First-principles data

Crystal & System & Theory & Remark & Si-O separation at the saddle point for the dissociating bond [Å] & Modulus of the imaginary harmonic frequency of the transition structure on a rigid slab [cm-1] & net Bader charge of the adsorbate at the transition state [e] & Zero-point vibrational energy correction to the forward reaction barrier [eV] \\
\hline
dissociation of adsorbed OSiO into SiO* and O* on Si-terminated TaSi$_{2}$(10$\bar{1}$2) & - & rev-vdW-DF2 & - & 2.32 & 182 & -2.11 & -0.02 \\
splitting of Si(CH₃)(OH)* into co-products SiCH₃* and OH* on the (110) face of tungsten & - & rev-vdW-DF2 & - & 2.31 & 171 & -0.50 & -0.03 \\
Si(CH$_{3}$)$_{3}$(OH)(a) → Si(CH$_{3}$)$_{3}$(a) + OH(a) on the molybdenum (110) surface & - & rev-vdW-DF2 & - & 1.81 & 110 & -0.29 & -0.03 \\
dissociation of adsorbed OSiO into SiO* and O* on Si-terminated NbSi$_{2}$(10$\bar{1}$2) & - & rev-vdW-DF2 & the surface itself rearranges; the barrier may be too low, as DFT didn't follow the whole path & 2.45 & 130 & -2.17 & -0.03 \\
reaction Si(CH3)2(OC(CF3)(CHC(CF3)(O)))* → hfac* + Si(CH3)2* on Ru(0001) & hfac: hexafluoroacetylacetonate & rev-vdW-DF2 & - & 2.13 & 21 & -0.89 & -0.03 \\
OSiO(a) → SiO(a) + O(a) on CoSi(100)-Co/Si & - & rev-vdW-DF2 & - & 3.25 & 96 & -1.86 & -0.03 \\